r2SCANh run on RhGa15Ge4Sb8Te4 (Cm) finished: crystallographic density D_x = 5.58 g/cm³, energy relative to competing phases = 91 meV/atom